Relaxed structures from a DFT study of Ru(dmpd)2 adsorbed on Ru(10-15) precovered with 11.8 H per nm²

They can include metastable forms and reference structures, such as a clean host or a free molecule. Learned potentials proposed many of the starting structures, and made any amorphous part.

A slab (C14H42Ru101), relaxed in rev-vdW-DF2 with the first 50 atoms held:
157
Lattice="14.2115 0 0 -6.4626 11.9131 0 0 0 30" pbc="T T F"
Ru 7.378 0.919 6
Ru 6.086 3.301 6
Ru 4.793 5.684 6
Ru 3.501 8.067 6
Ru 2.208 10.449 6
Ru 0.273 0.148 6.134
Ru -1.02 2.53 6.134
Ru -2.312 4.913 6.134
Ru -3.605 7.296 6.134
Ru -4.897 9.678 6.134
Ru 4.793 1.058 6.803
Ru 3.501 3.441 6.803
Ru 2.208 5.824 6.803
Ru 0.916 8.206 6.803
Ru -0.377 10.589 6.803
Ru 11.899 0.287 6.937
Ru 10.607 2.67 6.937
Ru 9.314 5.053 6.937
Ru 8.022 7.435 6.937
Ru 6.729 9.818 6.937
Ru 2.208 1.198 7.607
Ru 0.916 3.581 7.607
Ru -0.377 5.963 7.607
Ru -1.669 8.346 7.607
Ru -2.962 10.729 7.607
Ru 9.314 0.427 7.741
Ru 8.022 2.81 7.741
Ru 6.729 5.192 7.741
Ru 5.437 7.575 7.741
Ru 4.144 9.957 7.741
Ru -0.377 1.338 8.411
Ru -1.669 3.72 8.411
Ru -2.962 6.103 8.411
Ru -4.254 8.485 8.411
Ru -5.547 10.868 8.411
Ru 6.729 0.567 8.544
Ru 5.437 2.949 8.544
Ru 4.144 5.332 8.544
Ru 2.852 7.714 8.544
Ru 1.559 10.097 8.544
Ru 11.25 1.477 9.214
Ru 9.957 3.86 9.214
Ru 8.665 6.242 9.214
Ru 7.372 8.625 9.214
Ru 6.08 11.008 9.214
Ru 4.144 0.706 9.348
Ru 2.852 3.089 9.348
Ru 1.559 5.471 9.348
Ru 0.267 7.854 9.348
Ru -1.026 10.237 9.348
Ru 8.66 1.613 10.007
Ru 7.368 4 10.008
Ru 6.074 6.384 10.007
Ru 4.788 8.765 10.024
Ru 3.486 11.142 10.014
Ru 1.557 0.849 10.126
Ru 0.261 3.236 10.128
Ru -1.031 5.618 10.125
Ru -2.317 7.982 10.145
Ru -3.6 10.369 10.134
Ru 6.075 1.76 10.775
Ru 4.782 4.132 10.764
Ru 3.483 6.511 10.776
Ru 2.18 8.902 10.789
Ru 0.886 11.279 10.789
Ru 13.16 0.975 10.937
Ru 10.586 5.732 10.919
Ru 9.296 8.117 10.926
Ru 11.877 3.355 10.957
Ru 8 10.507 10.952
Ru 3.475 1.893 11.593
Ru 2.178 4.288 11.612
Ru 0.892 6.628 11.597
Ru -1.68 11.421 11.589
Ru 10.552 1.101 11.707
Ru 9.254 3.487 11.71
Ru 7.973 5.863 11.714
Ru 6.701 8.237 11.749
Ru -0.401 9.031 11.679
Ru 5.387 10.648 11.735
Ru -0.445 4.433 12.348
Ru -4.29 11.579 12.333
Ru 0.887 2.051 12.383
Ru -1.713 6.755 12.374
Ru -2.97 9.157 12.441
Ru 7.989 1.249 12.506
Ru 6.693 3.636 12.503
Ru 5.377 6.008 12.489
Ru 4.096 8.363 12.475
Ru 2.759 10.772 12.494
H 3.871 0.547 13.013
H 2.516 2.97 13.064
Ru 11.272 4.581 13.141
Ru 8.698 9.376 13.119
Ru 12.578 2.22 13.192
Ru 9.963 6.956 13.166
H 4.357 10.086 13.199
Ru 7.452 11.767 13.193
Ru 5.457 1.439 13.33
Ru 4.156 3.796 13.326
Ru 2.83 6.191 13.266
H 5.64 7.662 13.27
Ru 1.578 8.582 13.318
Ru 0.266 10.892 13.313
H 11.035 1.382 13.415
H 9.687 3.707 13.403
H 8.354 6.16 13.406
H 5.953 10.954 13.428
H 7.283 8.481 13.486
H 1.226 0.677 13.701
H -0.11 3.067 13.682
H 7.028 2.28 13.82
H 5.701 4.67 13.827
H 1.913 11.854 13.759
H -3.744 9.865 14.04
H 12.963 0.862 14.337
H 11.708 3.232 14.331
H 0.779 6.331 14.34
H 7.795 10.424 14.309
H 3.275 4.837 14.431
H 5.928 0.157 14.456
H 4.567 2.476 14.497
Ru -1.011 8.445 14.463
C -2.617 10.005 14.5
H -2.423 11.078 14.52
C 10.328 5.821 15.007
C -0.043 6.506 15.049
C 2.866 7.873 15.026
H 3.931 8.127 15.075
H -2.883 5.366 15.202
H -0.641 5.603 15.214
H 9.489 5.194 15.324
C 10.244 7.244 15.265
H 3.534 10.504 15.349
C 1.993 8.962 15.43
H 2.652 6.879 15.471
H 8.106 7.161 15.695
C -2.735 7.932 15.763
H 8.806 8.801 15.812
C -2.489 9.342 15.756
C 2.652 10.225 15.943
H 1.957 11.077 15.942
C 8.997 7.73 15.996
C 0.67 8.698 15.985
C 0.045 7.417 16.136
H -2.448 7.463 16.709
H 0.374 9.435 16.744
H -1.537 11.011 16.755
H 2.982 10.052 16.984
C -2.204 10.165 16.983
H 9.135 7.61 17.089
H -3.156 10.586 17.352
H -1.141 6.165 17.474
C -0.416 6.99 17.506
H -1.775 9.574 17.802
H 0.48 6.609 18.026
H -0.814 7.81 18.119
